First-principles data

epsilon-dititanium nitride, (001) slab, 6.0 Å film
functional: DFT-PBEsol
DOS near E_F (about ±0.2 eV): 1.097 states/eV per atom

HfZrAs₂S₂ [Imm2, #44], (100) slab, 5.3 Å film
functional: HISS
remark: doubtful
DOS near E_F (about ±0.2 eV): 0.293 states/eV per atom

CuSn₄ [P4/nbm, #125]
functional: HSEsol+SOC
DOS near E_F (about ±0.2 eV): 0.361 states/eV per atom

Ba₂TaS₂Se₂ [I4/mmm, #139]
functional: DFT-HSE06
DOS near E_F (about ±0.2 eV): 0.443 states/eV per atom

Pt₂Pd₂Sn, slab model of the (100) surface, about 9 Å thick ({100} on the underlying tetragonal axes), with Cu for the outermost Pd
functional: BEEF-vdW
DOS near E_F (about ±0.2 eV): 0.483 states/eV per atom

MnIr₄ [I4/m, #87], (001) slab, 5.7 Å film
functional: DFT-PBEsol
remark: not the ground state
DOS near E_F (about ±0.2 eV): 1.222 states/eV per atom
spin polarization near E_F: 11.83 %
largest single-site spin moment (m_max): 3.406 Bohr magnetons

HfTaN₂ [P-3m1, #164], (10-10) slab, 5.2 Å film
functional: HSE12s
DOS near E_F (about ±0.2 eV): 0.256 states/eV per atom

LaYAgCu [F-43m, #216], (110) slab, 10.2 Å film
functional: r2SCAN+SOC
DOS near E_F (about ±0.2 eV): 0.910 states/eV per atom

Cu₂SnBi [P-3m1, #164], (10-10) slab, 7.3 Å film
functional: DFT-PBEsol
DOS near E_F (about ±0.2 eV): 0.330 states/eV per atom

Hf2ZnC [P63/mmc], (10-10) surface, 11.2 Å film
functional: DFT-r2SCAN
DOS near E_F (about ±0.2 eV): 0.596 states/eV per atom

LaRhBN [P4/nmm, #129], (001) slab, 7.5 Å film
functional: MS0
DOS near E_F (about ±0.2 eV): 0.288 states/eV per atom

Au₆Ag₂In [C2/m, #12], (010) slab, 4.2 Å film
functional: DFT-PBEsol
remark: doubtful
DOS near E_F (about ±0.2 eV): 0.299 states/eV per atom

TaRh₂ [Pnma, #62], (001) slab, 16.5 Å film
functional: DFT-HSE06
DOS near E_F (about ±0.2 eV): 0.382 states/eV per atom

Sc₂AsS [R-3m, #166], (11-20) slab, 13.1 Å film
functional: DFT-HSE06
DOS near E_F (about ±0.2 eV): 0.379 states/eV per atom

CaRhIrSn₂ [P4/nmm, #129], (100) slab, 6.6 Å film
functional: DFT (LDA)
DOS near E_F (about ±0.2 eV): 0.506 states/eV per atom

TiPdIn, (10-10) film, about 8 Å thick, with Mg for the outermost In
functional: DFT-HSE06
DOS near E_F (about ±0.2 eV): 0.631 states/eV per atom